HSE06 run on O at an interstitial site in a-InGaZnO4, at a site where it rests at charge 0 as a peroxide ion, with O bonded to Ga at 1.95 Å, In at 2.29 Å, and O bonded to Ga at 1.90 Å, Zn at 1.97 Å (remark: a learned potential made the glass; not checked against measurements, and a related check on crystals missed; the RPA puts such levels lower in energy; one site in one model) finished: (0/-2) CTL below the CBM = 0.83 eV
HSE06 (relaxed in HSE06) run on fluorine incorporated in place of oxygen in an amorphous oxide of In, Ga and Zn in the atomic ratio 2:1:3, at an O site originally bonded to Ga at 1.84 Å, Zn at 2.00 Å, Ga at 2.15 Å, In at 2.18 Å (remark: a learned potential made the glass; not checked against measurements; one site in one model) finished: (+1/-1) CTL below the CBM = -0.48 eV
HSE06 run on +2 charge state of a peroxide created by self-trapping of holes in a-In-Ga-O (In-to-Ga ratio of 2 to 1), localized within a few Å of an O site at the valence band maximum, originally coordinated by one Ga (1.94 Å) and two In (2.14, 2.14 Å) (remark: a learned potential made the glass; not checked against measurements, and a related check on crystals missed; one site in one model) finished: (+2/0) CTL below the CBM = 1.23 eV, (+2/0) CTL above the VBM = 1.21 eV
DD-PBE0 run on nitrogen incorporated in place of oxygen in an amorphous oxide of In, Ga and Zn in the atomic ratio 3:2:1, O site, originally CN = 4 with r(Ga–O) = 1.85, 1.97 Å and r(In–O) = 2.25, 2.63 Å (remark: a learned potential made the glass; not checked against measurements, and a related check on crystals missed; a single hole may be bound too weakly; one site in one model; includes a lasting rearrangement of the glass) finished: (0/-1) CTL below the CBM = 1.63 eV, (0/-1) CTL above the VBM = 1.72 eV
r²SCAN run on +2 charge state of a peroxide created by self-trapping of holes in a-Ga-Zn-O (Ga-to-Zn ratio of 5 to 1), on atoms within a few Å of an O site at the top of the valence band, originally bonded to Zn at 1.89 Å, Ga at 1.90 Å, Zn at 1.95 Å (remark: a learned potential made the glass; not checked against measurements, and a related check on crystals missed; one site in one model; the holes would rather be in the valence band) finished: (+2/0) CTL below the CBM = 2.26 eV, (+2/0) CTL above the VBM = -0.14 eV
DD-PBE0 run on N on O's site in amorphous In-Ga-Zn oxide (In:Ga:Zn = 2:1:2), at an O site originally bonded to Zn at 2.03 Å, Zn at 2.08 Å, In at 2.11 Å, In at 2.25 Å (remark: a learned potential made the glass; not checked against measurements, and a related check on crystals missed; one site in one model) finished: (+1/-1) CTL below the CBM = 1.06 eV, (+1/-1) CTL above the VBM = 2.15 eV
HSE06 run on F_O defect in a-In-Zn-O (In/Zn = 1/1), site-averaged (remark: a learned potential made the glass; not checked against measurements; some sites trap no further electrons; some of its traps are shallow in r2SCAN, and may ionise in a larger cell) finished: (+1/-1) CTL below the CBM = -1.13 eV
HSE06 run on nitrogen incorporated in place of oxygen in an amorphous oxide of In, Ga and Zn in the atomic ratio 5:1:6, O site originally coordinated by three In atoms at 2.14, 2.20 and 2.21 Å (remark: a learned potential made the glass; not checked against measurements, and a related check on crystals missed; a single hole may be bound too weakly; one site in one model) finished: (+1/0) CTL below the CBM = -0.10 eV, (0/-1) CTL below the CBM = 0.51 eV, (+1/0) CTL above the VBM = 2.27 eV, (0/-1) CTL above the VBM = 1.66 eV
r²SCAN run on N occupying the oxygen site in a-In2O3, O site originally coordinated by four In atoms at 2.12, 2.15, 2.17 and 2.47 Å (remark: a learned potential made the glass; not checked against measurements, and a related check on crystals missed; a single hole may be bound too weakly; one site in one model; includes a lasting rearrangement of the glass) finished: (+1/0) CTL below the CBM = -0.18 eV, (+1/0) CTL above the VBM = 1.27 eV
HISS run on Cl_O defect in a-Ga-Zn-O (Ga/Zn = 1/5), O site originally coordinated by four Zn atoms at 1.90, 1.95, 1.99 and 2.06 Å (remark: a learned potential made the glass; not checked against measurements; one site in one model; includes a lasting rearrangement of the glass) finished: (+1/-1) CTL below the CBM = -0.28 eV
HSE06 run on F_O defect in a-Ga-Zn-O (Ga/Zn = 1/1), O site, originally CN = 4 with r(Ga–O) = 1.92, 1.96 Å and r(Zn–O) = 2.00, 2.21 Å (remark: a learned potential made the glass; not checked against measurements; one site in one model; the ion has left its site, so it's more like an interstitial near a neutral vacancy) finished: (+1/-1) CTL below the CBM = -0.46 eV
HISS run on interstitial O in amorphous Ga2O3, at a site where it rests at charge 0 as a peroxide ion, with O bonded to Ga at 1.97 Å, Ga at 1.98 Å, and O bonded to Ga at 1.94 Å, Ga at 1.95 Å (remark: a learned potential made the glass; not checked against measurements, and a related check on crystals missed; one site in one model) finished: (0/-2) CTL below the CBM = 1.93 eV, (0/-2) CTL above the VBM = 2.71 eV
HISS run on +2 charge state of a peroxide created by self-trapping of holes in a-In-Zn-O (In-to-Zn ratio of 2 to 1), on atoms within a few Å of an O site at the top of the valence band, originally bonded to Zn at 1.91 Å, Zn at 2.13 Å, In at 2.14 Å, In at 2.18 Å (remark: a learned potential made the glass; not checked against measurements, and a related check on crystals missed; one site in one model; includes a lasting rearrangement of the glass) finished: (+2/0) CTL below the CBM = 1.37 eV, (+2/0) CTL above the VBM = 1.42 eV
HSE06 (relaxed in HSE06) run on F on O's site in amorphous In-Ga-Zn oxide (In:Ga:Zn = 2:3:1), at an O site originally bonded to Ga at 1.84 Å, Ga at 1.87 Å, In at 2.07 Å (remark: a learned potential made the glass; not checked against measurements; one site in one model; includes a lasting rearrangement of the glass; the glass itself moved as HSE06 relaxed it) finished: (+1/-1) CTL below the CBM = -0.55 eV
HISS run on nitrogen incorporated in place of oxygen in an amorphous oxide of In, Ga and Zn in the atomic ratio 1:3:2, O site with d(O–Ga) = 1.85 Å and d(O–In) = 2.09, 2.09 Å in the defect-free cell (remark: a learned potential made the glass; not checked against measurements, and a related check on crystals missed; one site in one model) finished: (+1/-1) CTL below the CBM = 1.03 eV, (+1/-1) CTL above the VBM = 2.81 eV
HISS run on oxygen vacancy in amorphous Ga–Zn–O (Ga:Zn = 2:1), simulation cell of 168 atoms, sample ID 6 (remark: a learned potential made the glass; not checked against measurements; corrected for the glass's own relaxation) finished: (+2/0) charge transition level below the conduction band minimum, between the most stable site of each charge state = 0.94 eV